First-principles data

1. cerium-doped Hf₀.₅Zr₀.₅O₂ in the polar Pca2_1 phase, Ce on 6.25% of cation sites, (001) film with εxx = εyy = 0% in the film plane, one quasirandom Hf₁₅Zr₁₅Ce₂O₆₄ supercell, monodomain, index 1 for the long axis, index 3 for the polarization direction relative to fluorite: r2SCAN+rVV10 (remark: not checked against measurements) piezoelectric coefficient e33 -1.60 C/m², piezoelectric coefficient e31 -1.58 C/m², piezoelectric coefficient e32 -1.67 C/m², piezoelectric coefficient e15 -0.21 C/m², piezoelectric coefficient e24 0.68 C/m²
2. clean TiN(100), reaction Hf(MeCp)2Me(OMe) → Hf(MeCp)2(OMe)* + Me* (Hf(MeCp)2Me(OMe) = methoxo(methyl)bis(methylcyclopentadienyl)hafnium), in-plane cell area 1.16 nm²: optB88-vdW//r2SCAN+rVV10 (remark: not checked against measurements) energy of the adsorbed products relative to the separated reactants -1.55 eV
3. monoclinic (P21/c) HfO2 with Ca on 6.25% of the cation sites and compensating vacancies on 3.12% of the O sites, clamped to the polar phase's (001) plane at -2% biaxial strain, in its own lowest orientation, one quasi-random Hf30Ca2O62 cell: DFT-LDA (remark: not checked against measurements) calculated band gap (counting any defect levels) 3.48 eV
4. low-density amorphous InGaZnO₄ (5.24 g/cm³), O atom (neighbours Zn at 1.97 Å (which has 4 O), Zn at 1.98 Å (4 O), In at 2.15 Å (5 O), In at 2.22 Å (6 O); 2.53 Å from the defect) at an O vacancy (charge +1; the missing O was bonded to 2 In and 1 Zn; nearest metals In at 2.0 Å, In at 2.0 Å, Zn at 2.2 Å, Zn at 3.1 Å and Ga at 3.1 Å): HSE06 on r2SCAN geometries (remark: not checked against measurements; a learned potential made the glass; this form is never the stable one in HSE06) ¹⁷O Fermi contact term -68.6 MHz, principal ¹⁷O hyperfine coupling constant of smallest magnitude -57.1 MHz, ¹⁷O hyperfine principal value (intermediate in magnitude) -57.2 MHz, oxygen-17 principal hyperfine parameter A of largest magnitude -91.6 MHz
5. initially bare a-HfO₂ with 10.0 HCl adsorbed per nm², removal of one surface atom as HfCl4(g), 1.20 nm² slab cell: HSE06//r2SCAN+rVV10 (remark: not checked against measurements; a rebuilt layer, which a real surface needn't reach; an upper bound; one patch of a glass that a learned potential made) minimum removal energy over the sites sampled, any ligands coming from the surface 0.69 eV
6. gas-phase dissociative electron attachment e⁻ + TiCpMe2 → TiMe2 + Cp⁻: CCSD(T)//ωB97X-D3(BJ) (remark: not checked against measurements) thermochemical reaction threshold ΔE(0 K) 2.63 eV
7. a free-standing (011) film of 8 cation layers cut from monoclinic (P21/c) ZrO2, with 5 H2O taken up on each face per 38 Å² cell: LDA on r2SCAN+rVV10 geometries (remark: not checked against measurements; some molecules are loosely bound and turn easily; sensitive to the arrangement of H) absolute electrostatic potential energy difference between the vacuum regions on either side of the slab 0.00 eV
8. the aqueous cleavage of the Si-N bond of Si(NH2)2F-NHSiH3 (a cluster model of silicon nitride) by HO2⁻ (keeping its O-O bond), 3 further explicit waters, etchant at 1 mol/L, associative path: LC-ωPBE-D3(BJ)/SMD//B3LYP-D4 (remark: this method missed its lab check; probably overstates the barrier, as another protonated group would leave first; ωB97M-V's Si-N barriers are far below those from measured etch rates) Δ‡G at 25 °C (greatest increase from the reactants or any preceding local minimum, counting those off the path) 51.9 kJ mol⁻¹, log10 of the Eyring rate constant per bond (s⁻¹) at 25 °C and 1 M etchant 3.7
9. aqueous GeCl₃-OGeH₃ + HF + H₃O⁺ reaction (Ge–O cleavage, GeO₂ cluster model), with 3 extra water molecules treated explicitly, 1 mol L⁻¹ preassembled etchant, via an associative pathway: ωB97M-V/SMD//B3LYP-D4 (remark: this method missed its lab check) electronic energy ΔE of the third reaction intermediate (adduct) measured from the separated reactants -57.8 kJ mol⁻¹, electronic energy of the fourth transition state relative to the separated reactants (Ge-O breaks and H transfer) -30.7 kJ/mol, product complex (PC) electronic energy relative to infinitely separated reactants -48.5 kJ mol⁻¹
10. a-InGaO (In:Ga = 1:2), In atom (neighbours O at 2.05, 2.16, 2.23, 2.28, 2.29, 2.33 and 2.56 Å; nearest metal Ga at 3.03 Å), quenched structure 1, no defects: r2SCAN ΔSCF (remark: not checked against measurements; a learned potential made the glass) core-electron binding energy shift ΔCEBE of In 3d from the In mean in the defect-free film -0.11 eV
11. W(110) (clean surface), surface W atom (bonded to 10 W, and to F of the adsorbate; 0.1 Å above the adsorbate-free surface's top heavy atom; one of 3 alike) beside intact adsorbed HfF4, coverage = 0.88/nm2: RPBE ΔSCF on r2SCAN+rVV10 geometries (remark: its lab check passed, but had no case like this) binding energy of the W 4f7/2 photoemission line (zero at the Fermi level, calibrated using one measured line) 31.50 eV, W 4f7/2 BE shift from the substrate signal 0.11 eV
12. Lu₅Ge₃C in P6₃/mcm, No. 193, cell and coordinates from the r²SCAN meta-GGA: HSE06 hybrid DFT ballistic conductance per unit area across the (0001) plane 0.394 ×10¹⁵ S/m², ballistic conductance per unit area across the (101̄0) plane 0.165 ×10¹⁵ S/m², ballistic conductance per unit area across the (112̄0) plane 0.165 ×10¹⁵ S/m², ballistic conductance per unit area across the (101̄1) plane 0.322 ×10¹⁵ S/m²
13. gaseous diisopropyltellurium (Te(iPr)2), Te atom (bonded to 2 C), isolated-molecule calculation: r2SCAN ΔSCF on r2SCAN+rVV10 geometries (remark: its lab check passed, but lacked some of these elements) core-level Te 3d5/2 binding-energy shift (relative to Te bonded to 2 C in gaseous TeEt2) -0.33 eV, initial-state part of the Te 3d5/2 shift (relative to Te bonded to 2 C in gaseous TeEt2) -0.13 eV, final-state (screening) part of the Te 3d5/2 shift (relative to Te bonded to 2 C in gaseous TeEt2) -0.20 eV
14. dissociation of adsorbed CH₃CCH₂ into CH₂CCH₂* and H* on Si-terminated t-WSi₂(112) (tetragonal): r2SCAN+rVV10//rev-vdW-DF2 (remark: the same calculation in rev-vdW-DF2 missed its lab check) transition-state energy relative to the adsorbed reactant 1.19 eV
15. In-Ga-Zn oxide (amorphous, 2:1:3 metal atomic ratio), O atom (bonded to 3 In and 1 Zn; 2.66 Å from the defect) at an O vacancy (charge +2; the missing O was bonded to 2 In and 1 Zn; nearest metals Zn at 2.1 Å, In at 2.2 Å, In at 2.3 Å, In at 3.3 Å and Zn at 3.5 Å): HSE06 on r2SCAN geometries (remark: such values missed their lab check; a learned potential made the glass) ¹⁷O quadrupole coupling constant (C_Q) -2.15 MHz
16. β-Si₃N₄(0001) terminated with 6.0 NH₂ and 6.0 NH groups per nm², reaction N-H* + AlMe2Cl → N-AlMeCl* + CH4 (first ligand exchange), in-plane supercell area 1.50 nm²: transition-state theory on RPBE//r2SCAN+rVV10 (remark: r2SCAN+rVV10 missed its lab check on barriers) log10 of the reaction rate per free site in s⁻¹ from the gas at 1 Torr and 300 °C -5.5, log10 of the reaction rate per free site in s⁻¹ from the gas at 1 Torr and 400 °C -4.7, log10[k(100 °C)/s⁻¹], starting from the adsorbed state -4.1, log10[k(200 °C)/s⁻¹], starting from the adsorbed state -0.5, log10[k(300 °C)/s⁻¹], starting from the adsorbed state 1.9, log10[k(400 °C)/s⁻¹], starting from the adsorbed state 3.5